Calculated properties

Y2Co3Ge (R-3m)
functional: r²SCAN
net magnetic moment μ: 0.62 Bohr magnetons per atom

Cs2CuF4 (Cmce)
functional: r2SCAN+U
net magnetic moment μ: 0.14 Bohr magnetons per atom

TlCeMo2O8 (P-3m1)
functional: r2SCAN+U
net magnetic moment μ: 0.08 Bohr magnetons per atom

KVO(PO4) (P212121)
functional: r2SCAN+U
net magnetic moment μ: 0.12 Bohr magnetons per atom

CuNi2F6 (C2/m)
functional: r2SCAN+U
net magnetic moment μ: 0.19 Bohr magnetons per atom

Y6ScIn (P4/mmm)
functional: r²SCAN
net magnetic moment μ: 0.00 Bohr magnetons per atom

Ba3YPt2O9 (P-3m1)
functional: r²SCAN
net magnetic moment μ: 0.07 Bohr magnetons per atom

BaV13O18 (P1)
functional: r2SCAN+U
net magnetic moment μ: 0.00 Bohr magnetons per atom

PdV2S4 (P-1)
functional: r²SCAN
net magnetic moment μ: 0.00 Bohr magnetons per atom

MgFeB4 (Pbam)
functional: r²SCAN
net magnetic moment μ: 0.00 Bohr magnetons per atom

Fe2Ga (P63/mmc)
functional: r²SCAN
net magnetic moment μ: 1.73 Bohr magnetons per atom

CuNiGeS4 (Imma)
functional: r²SCAN
net magnetic moment μ: 0.14 Bohr magnetons per atom